Hf on Al's site next to Hf on Al's site in wurtzite AlN [P63mc] (in its lowest form at each charge) was studied in r2SCAN meta-GGA (remark: the spin is unsure; not checked against measurements), where its P_min (q = 0), lowest principal value of the elastic dipole tensor P_ij (P > 0 for expansion) equals 15.9 eV, its intermediate eigenvalue of the elastic dipole tensor in charge state 0 (positive for lattice expansion) equals 23.6 eV and its maximum eigenvalue of the elastic dipole tensor P_ij for q = 0 (positive = expansive) equals 31.3 eV.

Within HSE06 hybrid DFT, the Ga–S complex (Ga_Si–S_O) in low quartz (silica) (most stable configuration of each charge state) (remark: depends on the cell's size; not checked against measurements) is found to have a minimum eigenvalue of the elastic dipole tensor P(q = +1), electron chemical potential at the VBM (positive for a defect that expands the host) of -18.8 eV, a second-largest principal value of the elastic dipole tensor P_ij at q = +1 with the Fermi level at the valence band edge (positive sign for expansion) of -1.0 eV and a highest principal component of the elastic dipole tensor, P_max (charge state +1, Fermi level at the valence band maximum, positive for expansion of the host) of 8.0 eV.

The F–vacancy complex (F_N–v_Ga) in gallium nitride (GaN) (most stable configuration of each charge state) was studied in r2SCAN meta-GGA (remark: not checked against measurements), where its minimum eigenvalue of the elastic dipole tensor P(q = -1), electron chemical potential at the VBM (positive for a defect that expands the host) equals 4.3 eV, its second-largest principal value of the elastic dipole tensor P_ij at q = -1 with the Fermi level at the valence band edge (positive sign for expansion) equals 4.5 eV and its highest principal component of the elastic dipole tensor, P_max (charge state -1, Fermi level at the valence band maximum, positive for expansion of the host) equals 6.2 eV.

The As–S complex (As_Si–S_C) in 4H-silicon carbide (most stable configuration of each charge state) was studied in HSE06 hybrid DFT (remark: the pair may not be bound; not checked against measurements), where its minimum eigenvalue of the elastic dipole tensor P(q = +3), electron chemical potential at the VBM (positive for a defect that expands the host) equals 8.0 eV, its second-largest principal value of the elastic dipole tensor P_ij at q = +3 with the Fermi level at the valence band edge (positive sign for expansion) equals 21.3 eV and its highest principal component of the elastic dipole tensor, P_max (charge state +3, Fermi level at the valence band maximum, positive for expansion of the host) equals 21.7 eV.

Within r2SCAN meta-GGA, the C–Zn complex (C_Si–Zn_Si) in silicon (Si) (most stable configuration of each charge state) is found to have a minimum eigenvalue of the elastic dipole tensor P(q = -1), electron chemical potential at the VBM (positive for a defect that expands the host) of -19.2 eV, a second-largest principal value of the elastic dipole tensor P_ij at q = -1 with the Fermi level at the valence band edge (positive sign for expansion) of -12.4 eV and a highest principal component of the elastic dipole tensor, P_max (charge state -1, Fermi level at the valence band maximum, positive for expansion of the host) of -9.3 eV.

Within r2SCAN meta-GGA, C on O's site next to Sr on Hf's site in HfO2 [Pca21] (in its lowest form at each charge) (remark: not checked against measurements) is found to have a P_min (q = 0), lowest principal value of the elastic dipole tensor P_ij (P > 0 for expansion) of 13.7 eV, an intermediate eigenvalue of the elastic dipole tensor in charge state 0 (positive for lattice expansion) of 19.0 eV and a maximum eigenvalue of the elastic dipole tensor P_ij for q = 0 (positive = expansive) of 27.6 eV.

The Hf–vacancy complex (Hf_Al–v_O) in theta-alumina (most stable configuration of each charge state) was studied in HSE06 hybrid DFT (remark: not checked against measurements), where its minimum eigenvalue of the elastic dipole tensor P(q = -1), electron chemical potential at the VBM (positive for a defect that expands the host) equals 4.9 eV, its second-largest principal value of the elastic dipole tensor P_ij at q = -1 with the Fermi level at the valence band edge (positive sign for expansion) equals 6.7 eV and its highest principal component of the elastic dipole tensor, P_max (charge state -1, Fermi level at the valence band maximum, positive for expansion of the host) equals 20.9 eV.

Al on Si's site next to Al on Si's site in Si2N2O [Cmc21] (in its lowest form at each charge) was studied in r2SCAN meta-GGA (remark: the supercell may bias an open shell's anisotropy; not checked against measurements), where its minimum eigenvalue of the elastic dipole tensor P(q = -1), electron chemical potential at the VBM (positive for a defect that expands the host) equals 7.9 eV, its second-largest principal value of the elastic dipole tensor P_ij at q = -1 with the Fermi level at the valence band edge (positive sign for expansion) equals 14.9 eV and its highest principal component of the elastic dipole tensor, P_max (charge state -1, Fermi level at the valence band maximum, positive for expansion of the host) equals 17.5 eV.